DFT results

Zr6GaTe2 (P-62m) by PET-OMat-S (machine-learned potential) → mean atomic volume 22.0 A^3/atom
NiPtGeSi (#31) by r²SCAN → computed Eg 0.00 eV